DFT results

InAl3As2SbP in #6 by DFT-HSE06 (remark: without LO-TO splitting) → highest Γ-point phonon frequency 385 cm^-1
sodium lithium magnesium sulfide (NaLiMgS2) in #119 by TPSSh → calculated band-gap energy 3.4 eV
Ti2NiAl3 in R-3m by DFT-PBEsol (remark: without LO-TO splitting) → highest Γ-point phonon frequency 541 cm^-1
intermetallic InLa2Zn3Al4 in #115 by PET-MAD-S 1.6 (machine-learned potential) → enthalpy of formation -0.5 eV per atom